compound & symmetry & experiment & method & calculated band-gap energy (incl. SOC) [eV] \\
\hline
NbVPt6 & P4/mmm, tetragonal & - & r2SCAN meta-GGA & 0.00 \\
BiSb11 & Cm, monoclinic & - & HSE06 hybrid DFT & 0.00 \\
AuZn3 & P63/mmc & AuZn3 (primitive cubic, Pm-3n): band gap = 0 eV (a metal, no gap) & r2SCAN meta-GGA & 0.00 \\
Pu5Pb3 & I4/mcm, tetragonal & - & r2SCAN meta-GGA & 0.00 \\
SrPtCuAs2 & P4/nmm, tetragonal & - & r2SCAN meta-GGA & 0.00 \\
ZrTi2AuO & P4/mmm, tetragonal & - & r2SCAN meta-GGA & 0.00 \\
La2Au & Pnma, orthorhombic & - & r2SCAN meta-GGA & 0.00 \\
Tl2Ba2AgO6 & C2/m, monoclinic & - & r2SCAN meta-GGA & 0.00 \\
Mg3Au2Ga & P4/mmm, tetragonal & - & r2SCAN meta-GGA & 0.00 \\
Na4TlIn3O8 & R-3m, rhombohedral & - & HSE06 hybrid DFT & 2.80 \\
CaMg5Cl12 & C2/m, monoclinic & - & HSE06 hybrid DFT & 6.83 \\
MnAu5Al & P4/mmm, tetragonal & - & r2SCAN meta-GGA & 0.00 \\
La2Pt4AsP3 & P-4m2, tetragonal & - & HSE06 hybrid DFT & 0.00 \\
Y4Ir2Pd & R-3m, rhombohedral & - & r2SCAN meta-GGA & 0.00 \\
Mg2Pt3Si5 & Cmc21 & - & r2SCAN meta-GGA & 0.00 \\
Hf4CoZn3 & P4/mmm, tetragonal & - & r2SCAN meta-GGA & 0.00 \\
Pd2AgSb & Fm-3m, cubic & - & r2SCAN meta-GGA & 0.00 \\
Hf2MoAl & P4/mmm & - & r2SCAN meta-GGA & 0.00 \\
CaAu3Ge & P4/nmm, tetragonal & - & r2SCAN meta-GGA & 0.00 \\
NiSnSe & P213 & - & HSE06 hybrid DFT & 0.00 \\
Ba2Ir2In3 & C2/m, monoclinic & - & r2SCAN meta-GGA & 0.00 \\
BaPdAuSn2 & P4/nmm & - & r2SCAN meta-GGA & 0.00 \\
YInPo2 & R-3m, rhombohedral & - & r²SCAN+rVV10 & 0.00 \\
LaIn2Sb2 & Cmcm, orthorhombic & - & r²SCAN+rVV10 & 0.00 \\
LiPaZrSe4 & Imma, orthorhombic & - & r²SCAN+rVV10 & 0.00 \\
AgAu5 & Amm2, orthorhombic & - & r2SCAN meta-GGA & 0.00 \\
RhSb2O6 & P4_2/mnm, tetragonal & - & HSE06 hybrid DFT & 0.00 \\
Ac3Mg2TcO9 & P-3m1, trigonal & - & r2SCAN meta-GGA & 0.00 \\
Ba8Pd2Pt3 & C2/m & - & r2SCAN meta-GGA & 0.00 \\
Y3Au4In7 & C2/m, monoclinic & - & r2SCAN meta-GGA & 0.00 \\
Hf2ZrSnN & Cmcm, orthorhombic & - & r2SCAN meta-GGA & 0.00 \\
Ru2GeSb & Pmc2_1, orthorhombic & - & HSE06 hybrid DFT & 0.00 \\